MACE-MPA-0 (machine-learned potential) run on tetragonal Pt3Ta (#139) (remark: without LO-TO splitting) finished: highest-frequency Γ mode without LO–TO splitting = 169 1/cm
GGA-PBEsol run on cubic Cu3MoTe4 (#215) finished: incompressibility = 37 GPa
HSE run on hexagonal In2MgO6Sn (#187) finished: cell volume per atom = 12.6 A^3/atom
SOGGA11 run on orthorhombic Au3Mo2Ni3 (#59), on the lattice of Mo2Pd3Au3 finished: DOS within ~0.4 eV of E_F = 1.225 states/eV per atom, spin polarization P close to the Fermi level = 3.42 %, highest spin magnetic moment among all atomic sites = 0.647 μB
DD-RSH-CAM run on C6H9N3S2 (P21) finished: computed band-gap energy = 4.21 eV
optPBE-vdW run on tetragonal Cu4In2ScTi (#123), P4/mmm order with 33% unlike pairs (remark: doubtful: it includes the strain energy of another functional's geometry) finished: energy per atom referenced to the P4/mmm-ordered phase with 100% unlike pairs = 134.8 meV/atom
r²SCAN run on tetragonal Ag2LaY3 (#123), +3.6% uniaxial strain along [110] finished: DOS within ~0.2 eV of E_F = 1.048 states/eV per atom, strain-induced change in total energy = 6.519 meV/atom, uniaxial stress (tension positive) = 2.050 GPa
LDA run on PtCoCu6 (P4/mmm), +2.4% biaxial strain in the (001) plane finished: DOS within ~0.2 eV of E_F = 0.770 states/eV per atom, spin polarization P close to the Fermi level = -57.31 %, highest spin magnetic moment among all atomic sites = 1.302 μB
LAK run on trigonal Cs2I6LiV (#164) finished: DOS within ~0.2 eV of E_F = 0.697 states/eV per atom, spin polarization P close to the Fermi level = 99.72 %, highest spin magnetic moment among all atomic sites = 2.071 μB
GGA-PBEsol run on rhombohedral FeO6Sb2Sr (#146) finished: crystal density = 5.534 g cm⁻³, average nearest-neighbor distance = 2.047 Å, a-axis lattice constant = 5.470 Å, lattice parameter c = 16.77 Å, average Sr-site bond length (6 nearest neighbors) = 2.598 Å
PET-OMat-S (machine-learned potential) run on SnMg2S3 (P3m1) finished: formation energy from the elements = -0.98 eV/atom
PBE+U run on Bi3CrNbO9 (P21) finished: highest spin magnetic moment among all atomic sites = 2.180 μB
GGA-PBEsol run on tetragonal CrPt (#123) finished: magnetization M = 0.00 Bohr magnetons per atom
r²SCAN run on MoO2 (C2/m) finished: magnetization M = 0.67 Bohr magnetons per atom
LDA run on orthorhombic HfTi5 (#38) finished: DOS within ~0.2 eV of E_F = 1.204 states/eV per atom
r²SCAN run on orthorhombic AsAu2Cs4P (#38) finished: formation energy from the elements = -0.60 eV/atom